Crystal & Space group & Functional & Volume [Å³/atom] \\
\hline
Rh2Cu5NiPd4 & I4mm & PET-OMat-S (machine-learned potential) & 13.4 \\
Ru$_4$Co$_4$Au & I4/mmm & PBEsol & 12.3 \\